a single Cu adatom at a close-packed step on Cu(100) with 50% Al in the edge row, at every other site was studied in RPBE (remark: the same calculation in r2SCAN+rVV10 missed its lab check on barriers; the added element's arrangement is assumed), where its terrace hopping barrier, upper terrace equals 0.511 eV, its diffusion barrier for hopping along the lower step edge equals 0.239 eV, its activation energy for hopping down over the step edge, starting at the upper edge equals 0.513 eV, its E_ES (hopping), descent saddle relative to terrace saddle equals -0.062 eV, its E_a for step descent by exchange (initial state at the upper step edge) equals 0.538 eV and its step-edge (Ehrlich–Schwoebel) barrier for interlayer exchange, descent saddle minus terrace saddle equals -0.037 eV.